Relaxed structures from a DFT study of the aqueous cleavage of the Si-O bond of Si(CH2Cl)(CH3)2-OSiH3 (a cluster model of a silylated oxide or low-k film) by water; 3 further explicit waters

They can include metastable forms and fragments. Learned potentials proposed many of the starting structures.

The reactants' complex (3 C, 1 Cl, 19 H, 5 O and 2 Si atoms, singlet), relaxed in B3LYP-D4 in a continuum of water:
30
pbc="F F F"
C 0.222 2.512 0.541
Si -0.773 1.346 -0.503
C -1.937 2.215 -1.658
C 0.406 0.235 -1.471
Cl -0.512 -1.096 -2.321
O -1.628 0.338 0.518
Si -3.035 -0.525 0.568
O 3.233 -2.172 -0.314
O 2.837 -0.175 1.531
O 0.325 -1.138 2.059
O 0.702 -3.133 0.17
H -0.444 3.187 1.104
H 0.849 1.966 1.261
H 0.88 3.131 -0.092
H -2.671 2.814 -1.093
H -1.37 2.898 -2.312
H -2.488 1.506 -2.296
H 1.138 -0.262 -0.821
H 0.947 0.786 -2.252
H -3.859 -0.24 -0.631
H -3.782 -0.139 1.788
H -2.715 -1.97 0.624
H 3.193 -1.434 0.345
H 3.962 -2.738 -0.021
H 2.758 0.682 1.087
H 1.907 -0.432 1.759
H 0.397 -1.892 1.424
H -0.346 -0.556 1.654
H 0.178 -2.843 -0.595
H 1.629 -2.869 -0.054

The products' complex (3 C, 1 Cl, 19 H, 5 O and 2 Si atoms, singlet), relaxed in B3LYP-D4 in a continuum of water:
30
pbc="F F F"
C 2.128 1.099 -1.872
Si 1.57 0.628 -0.163
C 2.967 0.398 1.039
C 0.406 1.993 0.438
Cl -0.265 1.643 2.101
O -1.72 -0.682 -1.381
Si -1.941 0.114 -2.816
O -2.186 -2.184 2.538
O -2.99 -0.07 0.989
O 0.428 -2.372 1.812
O 0.692 -0.784 -0.304
H 2.662 2.063 -1.855
H 2.811 0.335 -2.279
H 1.273 1.197 -2.561
H 3.529 1.34 1.156
H 3.665 -0.375 0.679
H 2.598 0.094 2.03
H 0.919 2.963 0.513
H -0.463 2.111 -0.224
H -1.546 1.541 -2.704
H -3.385 0.019 -3.129
H -1.144 -0.514 -3.9
H -0.794 -0.751 -1.006
H -2.703 -2.967 2.292
H -2.412 0.622 1.352
H -2.54 -1.45 1.973
H 0.949 -2.042 2.56
H -0.518 -2.325 2.111
H 0.604 -1.37 0.504
H -2.595 -0.274 0.108

An intermediate (3 C, 1 Cl, 19 H, 5 O and 2 Si atoms, singlet), relaxed in B3LYP-D4 in a continuum of water:
30
pbc="F F F"
C 0.261 -0.133 2.502
Si -0.797 -0.398 0.956
C -2.5 0.395 0.836
C -1.382 -2.167 1.607
Cl -2.483 -3.131 0.474
O 0.079 0.936 0.094
Si -0.317 2.294 -0.715
O 2.936 0.534 -2.615
O -0.222 -1.339 -0.554
O 2.785 0.682 0.097
O 0.46 -0.491 -2.854
H 1.275 -0.528 2.318
H -0.137 -0.653 3.387
H 0.364 0.938 2.733
H -2.895 0.295 -0.189
H -2.471 1.471 1.073
H -3.223 -0.084 1.514
H -0.552 -2.854 1.832
H -1.975 -2.036 2.522
H -0.882 3.335 0.185
H 0.911 2.849 -1.342
H -1.313 2.042 -1.792
H 3.623 -0.09 -2.895
H 2.988 0.558 -1.624
H 0.041 -0.915 -1.457
H -0.644 -2.201 -0.721
H 3.019 -0.132 0.566
H 1.796 0.739 0.156
H 1.372 -0.09 -2.831
H -0.117 0.172 -3.263

An intermediate (3 C, 1 Cl, 19 H, 5 O and 2 Si atoms, singlet), relaxed in B3LYP-D4 in a continuum of water:
30
pbc="F F F"
C -2.212 -0.043 1.689
Si -0.511 -0.045 0.849
C 0.367 -1.681 0.504
C 0.395 0.309 2.587
Cl 2.246 0.474 2.521
O -1.34 -0.159 -0.867
Si -2.627 0.615 -1.49
O 0.309 -0.804 -2.819
O 1.646 1.129 -1.828
O 3.648 0.185 -0.463
O 0.161 1.437 0.185
H -2.706 0.931 1.526
H -2.158 -0.197 2.778
H -2.868 -0.819 1.263
H 0.741 -2.154 1.425
H 1.236 -1.508 -0.151
H -0.294 -2.393 -0.015
H 0.23 -0.522 3.287
H 0.07 1.238 3.082
H -3.91 -0.081 -1.187
H -2.763 2.013 -0.992
H -2.501 0.678 -2.973
H 0.733 -1.661 -2.658
H -0.359 -0.685 -2.076
H 2.478 0.753 -1.38
H 1.204 0.342 -2.328
H 3.857 -0.736 -0.687
H 3.234 0.14 0.421
H 0.997 1.316 -1.026
H 0.698 1.932 0.821

A reactant or product on its own (3 C, 1 Cl, 9 H, 1 O and 1 Si atoms, singlet), relaxed in B3LYP-D4 in a continuum of water:
15
pbc="F F F"
C -1.846 -0.202 0.354
Si -0.021 -0.299 0.027
C 0.443 0.199 -1.703
O 0.42 -1.884 0.327
C 0.859 0.821 1.27
Cl 2.675 0.703 1.116
H -2.4 -0.847 -0.347
H -2.206 0.831 0.225
H -2.084 -0.523 1.382
H -0.093 -0.419 -2.442
H 0.177 1.255 -1.881
H 1.524 0.085 -1.879
H 1.33 -2.147 0.125
H 0.602 1.879 1.119
H 0.62 0.549 2.308
